| formula | symmetry | case | functional | remark | result |
|---|---|---|---|---|---|
| interstitial O in amorphous In-Ga-Zn oxide (In:Ga:Zn = 1:3:6) | - | mean over sites | HSE06 + transition-state theory with r2SCAN prefactors | a learned potential made the glass; not checked against measurements; it may sooner change its charge at some sites; a lower hop is often missed | log10 of the excess O²⁻ hopping rate in s⁻¹ over the lowest barrier, charge state -2, at 100 °C 2.3; log10 of the excess O²⁻ hopping rate in s⁻¹ over the lowest barrier, charge state -2, at 250 °C 5.3; log10 of the excess O²⁻ hopping rate in s⁻¹ over the lowest barrier, charge state -2, at 400 °C 7.0 |
| diamond cubic elemental silicon | Fd-3m | nearest-neighbor Bi<sub>Si</sub>–S<sub>Si</sub> pair, spin state with total moment 0 μB for defect charge +1 and 1 μB for defect charge 0 | DD-r2SCAN | it has rearranged away from the named sites; such values missed their lab check | structural relaxation energy of the q = +1 state from the atomic positions of the q = 0 state 0.04 eV; Huang-Rhys parameter for charge state +1, from the relaxed geometry of charge state 0 1.4; ħω_eff, charge state q = +1, along the +1/0 configuration coordinate 31 meV; structural relaxation energy of the q = 0 state from the atomic positions of the q = +1 state 0.04 eV; Huang-Rhys parameter for charge state 0, from the relaxed geometry of charge state +1 1.3; ħω_eff, charge state q = 0, along the +1/0 configuration coordinate 29 meV |
| gaseous GaS | - | name: gallium monosulfide | binary-encounter-Bethe (BEB) theory on G0W0 levels//ωB97X-D3(BJ) | not checked against measurements | electron-impact TICS at 10 eV 0.218 Å²; electron-impact TICS at 12 eV 1.19 Å²; electron-impact TICS at 15 eV 2.65 Å²; electron-impact TICS at 20 eV 4.49 Å²; electron-impact TICS at 30 eV 6.54 Å²; electron-impact TICS at 50 eV 7.75 Å² |
| Ir(PF<sub>3</sub>) adsorbed on Si-terminated IrSi(011) (axes b < a < c) precovered with 16.5 Si per nm² | - | supercell area of 1.57 nm² | rev-vdW-DF2 | the surface itself rearranges; the layer rearranges into a higher form than its reference, and a lower one may exist | adsorbate net charge from Bader charge analysis -1.23 e; ΔWF on adsorption 0.09 eV; maximum harmonic vibrational wavenumber of the adsorbate 830 cm-1 |